First-principles data

Within phonons at Γ and the response to a field (r²SCAN+rVV10), Rb5AgI4 (space group I4/mmm, tetragonal) is found to have a static dielectric constant εs (AMSET input) of 5.1 and an effective polar-optical-phonon (POP) energy of 12 meV.
chalcopyrite silver gallium selenide was studied in G0W0@r²SCAN, with spin-orbit coupling where it matters, averaged at 300 K, over all directions, where its average electron effective mass (G0W0) equals 0.121 m_e.